Calculations on a surface Hf atom (bonded to 5 O, and to N of the adsorbate; 0.6 Å below the adsorbate-free surface's top heavy atom; one of 2 alike) beside intact adsorbed Hf(NMe2)4 on HfO2(001) (monoclinic, clean surface) (surface coverage 0.95 nm⁻²) with r2SCAN ΔSCF on r2SCAN+rVV10 geometries (remark: its lab check passed, but had no case like this; the surface is metastable, as it has a lower form; partly dissociated, with a bond stretched by over 18%; includes a rearrangement of the slab; less sure for a transition metal in a compound) yield a Hf 4f7/2 core-level shift with respect to the substrate line of -0.35 eV, an initial-state contribution to the Hf 4f7/2 core-level shift relative to the substrate peak of -0.43 eV and a final-state contribution to the Hf 4f7/2 core-level shift relative to the substrate peak of 0.08 eV.